formula & symmetry & method & calculated band-gap energy [eV] \\
\hline
Ag2TiF6 & P-31m & r2SCAN & 2.95 \\
CrPdTe4 & C2/m, No. 12 & HSE06 & 0.00 \\
C18H12CuN2O2 & P21/c, No. 14 & HSE06 & 2.24 \\
Ce2LiS6Tl3 & C2/m, No. 12 & HSE06 & 1.51 \\
AuBaO2 & P63/mmc, No. 194 & HSE06 & 0.58 \\
monoclinic HO2Y & - & HSE06 & 5.78 \\
Au2Ca7Pd2 & Imm2, No. 44 & r2SCAN & 0.00 \\
Au3CuPd4 & I4/mmm, No. 139 & r2SCAN & 0.00 \\
Rb3Ag2HAs4O14 & P-1 & HSE06 & 2.35 \\
NaNp2O8Pa & C2, No. 5 & HSE06 & 3.20 \\
Ir2RuTi & P4/mmm, No. 123 & HSE06 & 0.00 \\
Cl8KNpSn2 & P-1, No. 2 & HSE06 & 3.30 \\
Cl8PbSn3 & Pm-3m, No. 221 & HSE06 & 3.52 \\
Cl5FPu & Imm2, No. 44 & HSE06 & 0.00 \\
Hf3Te4 & P63/m, No. 176 & HSE06 & 0.00 \\
Ag3F6Y & R-3c, No. 167 & r2SCAN & 2.13 \\
In2Sn3S7 & P21/m & HSE06 & 1.02 \\
BaSr7Cu4Co4O24 & Cm & HSE06 & 0.00 \\
AsCdPSr2 & Cmc21, No. 36 & HSE06 & 1.48 \\
IrMg4PtSn2 & P-6m2, No. 187 & r2SCAN & 0.00 \\
CsTlRhF6 & P312 & HSE06 & 0.97 \\
CoO12V5 & P1, No. 1 & HSE06 & 0.86 \\
AgSn3Te4 & I4/mmm, No. 139 & r2SCAN+rVV10 & 0.00 \\
AuF6Li & R-3, No. 148 & HSE06 & 4.28 \\